DFT results

the reaction cyclo[CCHCHCHCHCH]* + O* → cyclo[CCCHCHCHCH]* + OH* on Rh(100) by harmonic transition-state theory on optB88-vdW//rev-vdW-DF2 (remark: the same calculation in rev-vdW-DF2 missed its lab check on barriers) => common logarithm of the rate constant of the forward reaction in s⁻¹ per site, at 200 °C and unit coverages 3.9, common logarithm of the rate constant of the forward reaction in s⁻¹ per site, at 300 °C and unit coverages 5.4, common logarithm of the rate constant of the forward reaction in s⁻¹ per site, at 400 °C and unit coverages 6.5, log10(k_rev/s⁻¹) at 300 °C, per site at unit coverages 4.3
loss of the cyclic CCH2CH2CHCHCH2CH2CH ligand from adsorbed Ir(cyclo-CCH2CH2CHCHCH2CH2CH) to the Ir(100) surface, leaving Ir* by harmonic transition-state theory on RPBE//rev-vdW-DF2 (remark: a much lower path may exist; an earlier saddle may be higher; further bonds break past the saddle) => log10(kf/s⁻¹) at 200 °C -3.3, log10(kf/s⁻¹) at 300 °C -0.5, log10(kf/s⁻¹) at 400 °C 1.6, log10(k_rev/s⁻¹) at 300 °C, per site at unit coverages 5.8